DFT results

## Ti3MgN4 (space group Cmmm)
PBEsol+DMFT at 600 K results
smaller of the magnetic-ion shares of the valence and conduction band edge states in DMFT, taken as 0 when no gap exists or a wide band sets it: 0.00 %

## FeAs2 (space group Pnnm)
the RPA on a reaction (on r²SCAN's orbitals) results
reaction energy ΔE_RPA for decomposition releasing As(s): 0.53 eV per As atom